First-principles data

With MS2, we obtain for an atomically thin sheet of chromium thiobromide (CrSBr) a net magnetization of 1.00 μ_B/atom.